Calculated properties

Calculations on W(CO)6 adsorbed on the clean Al(111) surface (0.91 intact molecules per nm²) with r²SCAN+rVV10 (remark: at best metastable, as a reacted form is lower in r2SCAN+rVV10) yield a shortest nonbonded distance from adsorbate O to surface Al of 3.38 Å.